Calculated properties

[HSE06 on r2SCAN geometries] amorphous InGaZnO4 (cooled at 3 K/ps), O atom (bonded to 2 Ga and 1 Zn; 3.74 Å from the defect) at an O vacancy holding two H (charge 0; as two H on metals; the missing O was bonded to 1 In, 1 Ga and 1 Zn; nearest metals Zn at 2.1 Å, In at 2.1 Å, Zn at 2.7 Å, Ga at 3.0 Å and Ga at 3.1 Å) (remark: such values missed their lab check; a learned potential made the glass): ¹⁷O quadrupole coupling constant (C_Q) = 4.74 MHz
[r2SCAN+rVV10] wurtzite Al0.75Sc0.25N with Mg on 4.17% of the cation sites and Zr on 4.17% of the cation sites, stress-free, one quasi-random Al32Sc12Zr2Mg2N48 cell: mean Born effective charge of aluminum at right angles to the c axis = 2.62 e, mean Z*zz of Al (z ∥ c) = 2.75 e, mean Born effective charge of zirconium at right angles to the c axis = 3.89 e, mean Z*zz of Zr (z ∥ c) = 4.21 e, mean Born effective charge of scandium at right angles to the c axis = 3.00 e, mean Z*zz of Sc (z ∥ c) = 3.28 e
[harmonic transition-state theory on r2SCAN+rVV10//rev-vdW-DF2] the reaction Al(C2H5)2Cl* → Al(C2H5)Cl* + C2H5* on Al/Ni-terminated NiAl(110) (remark: the same calculation in rev-vdW-DF2 missed its lab check on barriers): log10 of the forward rate constant in s⁻¹ at 200 °C = 9.6, log10 of the forward rate constant in s⁻¹ at 300 °C = 10.0, log10 of the forward rate constant in s⁻¹ at 400 °C = 10.3, log₁₀(k_−1/s⁻¹), reverse step, per site with θ = 1 for each reacting adsorbate, T = 300 °C = 10.1, log10 of the reaction probability per incident gas molecule at 300 °C = 0.0
[PBEsol ΔSCF on HSE06 geometries] model 2 of the SiO2/Si(001) interface, Si atom (bonded to 1 O at 1.65 Å and 3 Si at 2.32 to 2.39 Å; 1.7 Å from the defect's centre; 1.2 Å into the Si from the interface) at an O vacancy with added H (charge 0; spin moment 1 μB; 1.1 Å into the Si from the interface) in a stack (remark: atoms' shifts narrowly missed their lab check; one small model of the interface; the mean of any spin-split line; the passivant doesn't stay bonded at the defect; the frozen core made Si's shifts 12% too large in test molecules): change in the same atom's Si 2p binding energy on introducing the defect = -0.74 eV
[r2SCAN on r2SCAN+rVV10 geometries] Co(0001) (clean surface), Si atom (bonded to 2 N and 2 C) of intact adsorbed SiMe2(NMe2)2, coverage 1.19 per nm²: Bader charge on Si in the ground state = 2.90 e
[RPBE] Si at the [1-210](10-12) STGB in hcp Ru (tilt axis [1-210], boundary plane (10-12)), one solute atom per 0.69 nm² (remark: the same calculation in r2SCAN missed its lab check): minimum segregation energy over all sites, relative to a substitutional site in bulk Ru (negative if bound) = -1.00 eV
[r2SCAN + T-matrix and Boltzmann transport] GaP, S_P, charge +1, no free-carrier scattering, 1e20 defects/cm³ (remark: this method missed its lab check on dopants that give free carriers; the defect's scattering is probably a little low): phonon thermal conductivity kph at 300 K for a Casimir length of 20 nm = 7.34 W/m-K, phonon thermal conductivity kph at 300 K for a Casimir length of 100 nm = 18.7 W/m-K, phonon thermal conductivity kph at 300 K for a Casimir length of 1000 nm = 45.8 W/m-K
[HSE06//r2SCAN+rVV10] initially bare anatase TiO2(101), after adsorbing 7.8 HCl per nm², reaction HCl(g) → HCl(surface, split or whole), 1.16 nm² cell (remark: not checked against measurements): coverage-averaged reaction energy, 0 → this coverage = -0.68 eV, average reaction energy from 5.2 per nm² to this coverage = -0.10 eV
[ωB97M-V//ωB97X-D3(BJ)] gas-phase dissociative electron attachment e⁻ + TiCpMe2 → TiCpMe + CH3⁻ (remark: not checked against measurements): thermochemical threshold at 0 K = 2.44 eV
[PBE0-D3(BJ)] the gas-phase reaction SiH3(NiPr2) → SiH3(NHiPr) + propene (remark: not checked against measurements): ΔrH(298 K) = 71.2 kJ mol⁻¹, entropy change of the reaction at 298 K and 1 bar = 190 J/(mol K)
[DFT-r2SCAN] wurtzite AlN alloyed with Ca at 4.17% of the metal sites and O at 4.17% of the non-metal sites, stress-free, one quasi-random Al46Ca2N46O2 cell, single domain (remark: the same calculation in r2SCAN+rVV10 missed its lab check): piezo coefficient d33 = 6.0 pm/V, piezo coefficient d31 = -2.4 pm/V, piezo coefficient d15 = -2.8 pm/V, d33,f with in-plane substrate clamping, along c = 4.47 pm/V
[ωB97M-V//r2SCAN+rVV10] F-terminated amorphous SiO2 (4.1 F nm⁻²), reaction SiMe3(NMe2) → SiMe3* + NMe2* (opening one of the surface's Si-O bonds; SiMe3(NMe2) = (dimethylamino)trimethylsilane), 1.45 nm² cell (remark: not checked against measurements; one patch of a glass that a learned potential made; the slab has a lower form): E(adsorbed products) − E(separated reactants), with the surface annealed = -1.28 eV
[r2SCAN + defect scattering theory] NiSi2 [Fm-3m], Pt_i (remark: not checked against measurements; the real crystal may never be dilute in its defects): residual resistivity per atomic percent in the dilute limit = 25.5 μΩ cm per at.%
[DD-r2SCAN] Si, Ag_Si, in its lowest form at each charge: relaxation volume for q = -2, EF at the VBM = 4.1 Å³, relaxation volume ΔV_rel of the -2 charge state, Fermi energy at the conduction band edge = 9.5 Å³, min. slope of formation energy vs. (001) biaxial tensile strain across orientational variants of the defect, q = -2, EF = VBM = -110 meV/%, max. slope of formation energy vs. (001) biaxial tensile strain across orientational variants of the defect, q = -2, EF = VBM = 7 meV/%, rate of change of the formation energy with uniaxial-stress tensile strain along [110], q = -2, Fermi energy at the valence band edge, lowest value over orientations = -51 meV/%, upper limit over orientations of the formation energy vs. tensile strain slope, uniaxial stress along [110], charge -2, Fermi energy at the valence band edge = 3 meV/%
[DFT (LDA)] wurtzite AlN with Ca on 8.33% of the cation sites and Hf on 8.33% of the cation sites, (0001) film at +1% biaxial strain, one quasi-random Al40Ca4Hf4N48 cell, single domain (remark: not checked against measurements): elastic constant C11 = 313 GPa, elastic constant C12 = 134 GPa, elastic constant C13 = 121 GPa, elastic constant C33 = 251 GPa, elastic constant C44 = 102 GPa
[transition-state theory on rev-vdW-DF2//r2SCAN+rVV10] bare (100) face of TiN, bis(cyclopentadienyl)ruthenium adsorbed on a full inhibitor layer of butylphosphonic acid (bound by BuPO3H2 → PC4H10O3* + ½ H2; 5.6 per nm²), 1.78 nm² cell, gas at 10 Pa (remark: not checked against measurements; its electronic state is in doubt; with estimated vibrations): log10 of the equilibrium fractional coverage by the intact molecule at 250 °C, ignoring reactions = -9.5
[ωB97M-V//ωB97X-D3(BJ)] gas-phase ligand-exchange reaction SnCl2 + Si2H6 → SnHCl + SiH3SiH2Cl (remark: not checked against measurements): reaction enthalpy ΔHr (298 K) = 60.8 kJ mol⁻¹, reaction free energy ΔG at 100 °C and 1 bar = 54.8 kJ mol⁻¹, reaction free energy ΔG at 200 °C and 1 bar = 53.2 kJ mol⁻¹, reaction free energy ΔG at 300 °C and 1 bar = 51.7 kJ mol⁻¹, reaction free energy ΔG at 400 °C and 1 bar = 50.2 kJ mol⁻¹
[RPBE on rescaled r2SCAN geometries] Au [Fm-3m], freestanding [110]-oriented nanowire, 1.52 nm in diameter,, 30 atoms per repeat, 300 K, current along the wire (remark: not checked against measurements): ballistic quantum conductance at ΔEF = -0.2 eV = 21.6 G₀, ballistic quantum conductance at ΔEF = -0.1 eV = 22.1 G₀, ballistic quantum conductance at ΔEF = +0.1 eV = 22.5 G₀, ballistic quantum conductance at ΔEF = +0.2 eV = 22.0 G₀
[DFT-HSE06] GaN, W_i, net spin 1 μB at charge +1 and 0 μB at charge 0 (remark: the same atoms are lower as another defect; such values missed their lab check): Franck–Condon relaxation energy in charge state +1 after a vertical transition from charge state 0 = 0.53 eV, Huang–Rhys factor for lattice relaxation after the charge-state change 0 → +1, evaluated in charge state +1 = 17, 1D effective phonon energy ħΩ, charge +1, +1/0 CCD = 25 meV, Franck–Condon relaxation energy in charge state 0 after a vertical transition from charge state +1 = 0.54 eV, Huang–Rhys factor for lattice relaxation after the charge-state change +1 → 0, evaluated in charge state 0 = 18, 1D effective phonon energy ħΩ, charge 0, +1/0 CCD = 25 meV
[r2SCAN-D4//ωB97X-D3(BJ)] gaseous FeMe, name: methyliron (remark: not checked against measurements): vertical ionization potential = 7.19 eV, adiabatic ionization energy = 7.17 eV, electron affinity at the fixed neutral geometry = 0.76 eV, EA_ad = 0.81 eV, VDE (anion) = 0.89 eV
[ωB97X-D3(BJ)] gaseous IF⁺, doublet, cation of: iodine monofluoride: zero-point energy correction = 0.046 eV, harm. freq. = 747 cm⁻¹
[PBEsol + transition-state theory with r2SCAN vibrations] Pd2Si [P-62m], stoichiometric crystal (remark: the same calculation in r2SCAN missed its lab check on diffusion in compounds; the vibrations may not be converged with the k-points; a lower path may exist; may depend on the cell's size; the crystal distorts easily, so it may depend on the cell; may be far off, as the crystal is nearly unstable): log10[D_Si (cm² s⁻¹)] for net mass transport, not tracer diffusion, at 100 °C, ⊥ c = -51.3, log10[D_Si (cm² s⁻¹)] for net mass transport, not tracer diffusion, at 300 °C, ⊥ c = -34.9, log10[D_Si (cm² s⁻¹)] for net mass transport, not tracer diffusion, at 400 °C, ⊥ c = -30.2
[DFT-r2SCAN] •Si≡Si3 defect near the Si2N2O/Si(001) interface, 1.0 Å into the Si from interface 2, Fermi level at the VBM of Si, against H2 molecules (remark: one site in one model; not checked against measurements): formation energy relative to the H-passivated site (q = +1) = 1.25 eV, formation energy relative to the H-passivated site (q = 0) = 0.98 eV, formation energy relative to the H-passivated site (q = -1) = 1.65 eV
[rev-vdW-DF2 on r2SCAN+rVV10 geometries] silicon-rich hydrogenated amorphous silicon nitride (SiN:H) with 13% H (modelled as Si52N56H16), reaction Si-Si + H2O → Si-OH + H-Si of one molecule with one Si-Si bond, at one 2.34 Å bond picked as typical, with the attacked Si bonded to 3 N and 1 Si, and the leaving Si to 2 N and 2 Si at angles of 98°, 118° and 121° to the bond (remark: not checked against measurements; the glass is a bond-switching model): energy of the pre-reaction complex relative to the gas-phase molecule and the bare glass = 0.71 eV